Crystal & Theory & Remark & Result \\
\hline
F-43m CuBr(110) on F-43m AlAs(110) & r2SCAN+rVV10 & - & work of separation 1.05 J/m²; shortest distance across 2.29 Å; interface dipole -0.32 eV \\
orthorhombic SrBi2Ta2O9(100)/cubic SrO(100) junction & r2SCAN+rVV10 & - & work of separation 1.04 J/m²; shortest distance across 2.16 Å; interface dipole 3.46 eV \\
3C-Ag(111)/TiO2(101) (I41/amd) junction & r2SCAN+rVV10 & this method failed a lab check: work of separation & work of separation 0.70 J/m² \\
triclinic HfZrO4(101) [baddeleyite (-101)]/trigonal CaMg2As2(10-11) junction & r2SCAN+rVV10 & - & work of separation 1.35 J/m²; shortest distance across 1.90 Å; interface dipole 0.19 eV \\
Mg(0001)/Sr-terminated SrHfO3(010) (orthorhombic perovskite structure) & r2SCAN+rVV10 & this method failed a lab check: a work of adhesion's change between two substrates & work of separation 0.74 J/m²; work of adhesion (at most twice the metal's surface energy) 0.74 J/m²; contact angle 83 degrees \\
trigonal Si3N4(10-10)/zinc-blende BN(110) junction & r2SCAN+rVV10 & - & work of separation 1.41 J/m²; shortest distance across 1.49 Å; interface dipole 0.76 eV \\
orthorhombic Ca2Sn(101)/monoclinic MgV2O6(001) junction & r2SCAN+rVV10 & - & work of separation 1.95 J/m²; shortest distance across 2.20 Å; interface dipole -1.54 eV \\
tetragonal ZnGa2S4(100)/cubic ZnS(100) junction & r2SCAN+rVV10 & - & work of separation 1.89 J/m²; shortest distance across 2.23 Å; interface dipole -0.58 eV \\
hexagonal CdS(10-10)/cubic ZnTe(100) junction & r2SCAN+rVV10 & - & work of separation 0.45 J/m²; shortest distance across 2.30 Å; interface dipole 0.38 eV \\
P4/mmm SrNb4O6(001) on F-43m HoNiSb(100) & r2SCAN+rVV10 & this method failed a lab check: work of separation & work of separation 1.34 J/m² \\
V(110)/TiO2-terminated SrTiO3(001) (cubic perovskite structure) & r2SCAN+rVV10 & this method failed a lab check: a work of adhesion's change between two substrates & work of separation 3.05 J/m²; work of adhesion (at most twice the metal's surface energy) 3.05 J/m²; contact angle 88 degrees \\
Fm-3m GdSb(100) on Pa-3 MgSe2(100) & r2SCAN+rVV10 & this method failed a lab check: work of separation & work of separation 1.03 J/m² \\